DFT results

crystal & space group & method & ε′(633 nm) & imaginary dielectric function ε$_2$(633 nm) \\
\hline
TaIrGa intermetallic & P-6m2 & DFT (r2SCAN) & 17 & 10 \\
La$_3$Y$_4$Ag intermetallic & P4/mmm & DFT (r2SCAN) & -5.0 & 20 \\
HfRhPtIn intermetallic & I-4m2 & DFT (r2SCAN) & 12 & 24 \\
manganese gallium nitride (Mn$_3$GaN) & Pm-3m & DFT (r2SCAN) & 1.5 & 14 \\
SrCu$_5$P$_2$ (strontium copper phosphide) & Immm & DFT (r2SCAN) & 3.9 & 5.9 \\
Sr3Sc2In9 & Immm & DFT (r2SCAN) & 1.4 & 24 \\
ScZrCu2Sn2 & P3m1 & DFT (r2SCAN) & 4.8 & 23 \\
gray As & R-3m & r²SCAN+rVV10 & 12 & 23 \\
PtAg$_2$Au$_6$ intermetallic & C2/m & DFT (r2SCAN) & -8.5 & 11 \\
ordered Ta$_{0.5}$Nb$_{2.5}$Ru & I4/mmm & DFT (r2SCAN) & -11 & 47 \\
Sc4Ni3Cu2 & C2/m & DFT (r2SCAN) & -1.1 & 15 \\
Mn$_2$CoGaC (manganese cobalt gallium carbide) & P4/mmm & DFT (r2SCAN) & 0.00 & 12 \\